As_N at the 180° (10-10) domain wall in wurtzite AlN, IDB* zigzag inversion boundary, net charge 0 on the defect, defect density on the wall 1 per 185 Å²; r2SCAN+rVV10; shortest bond of As (at its best place at the wall): 2.23 Å; Bader charge of As (at its best place at the wall): -2.31 e; shortest bond of As (in its preferred domain): 2.23 Å; Bader charge of As (in its preferred domain): -2.31 e